{"formula": "hexagonal Hf2 In1 N1", "sg": "P63/mmc, hexagonal", "case": "(10-10) face", "xc": "r²SCAN", "work function [eV]": 3.7}
{"formula": "orthorhombic Pt2 Sr3 Zn3", "sg": "Cmcm, orthorhombic", "case": "(0 0 1) face", "xc": "r²SCAN", "work function [eV]": 3.2}
{"formula": "tetragonal Be1 Co1 Ta4", "sg": "P4/mcc, tetragonal", "case": "(3 1 0) face, non-spin-polarized", "xc": "r²SCAN", "work function [eV]": 4.2}
{"formula": "rhombohedral Al1 N2 Ti1", "sg": "R-3m, rhombohedral", "case": "(10-14) face", "xc": "r²SCAN", "work function [eV]": 2.7}